DFT results

AlN(0001), with three F for every four top Al atoms, surface F atom (bonded to Al; 0.1 Å below the adsorbate-free surface's top heavy atom; one of 4 alike) beside intact adsorbed H2S, coverage 1.00 per nm² / r2SCAN on r2SCAN+rVV10 geometries (remark: the slab has an unscreened polarization field; a bond of the surface opens) / Bader charge of F (ground state): -0.86 e / Bader charge of F (with the core hole, counting its charge): -0.01 e / range of the initial-state F 1s shifts over the like atoms (highest less lowest): 0.32 eV
non-crystalline InGaZnO$_{4}$ carrying 6.9 OH per nm² of surface, F atom (in F4W; bonded to W; accepting an H bond from O; one of 3 alike) of the adsorbed product of the step O-H* + O-WF5* → (O)2WF4* + HF (earlier: WF6 binds at O-H and loses F as HF), 0.86 nm⁻² coverage / r2SCAN on r2SCAN+rVV10 geometries (remark: one small patch, and a learned potential made the glass; the surface is metastable, as it has a lower form; the product may have lower forms) / Bader charge of F (ground state): -0.67 e / Bader charge of F (with the core hole, counting its charge): 0.02 e / adsorbate's gain of Bader electrons with the core hole (which overstates the charge transfer): 0.32 / range of the initial-state F 1s shifts over the like atoms (highest less lowest): 0.35 eV
Ru(0001) with a quarter monolayer of atomic oxygen adsorbed at hcp hollows in a (2×2) arrangement, F atom (bonded to C, and to Ru of the surface) of intact adsorbed CH2F2, 0.99 nm⁻² coverage / r2SCAN on r2SCAN+rVV10 geometries / Bader charge of F (ground state): -0.68 e / Bader charge of F (with the core hole, counting its charge): 0.00 e / adsorbate's gain of Bader electrons with the core hole (which overstates the charge transfer): 0.25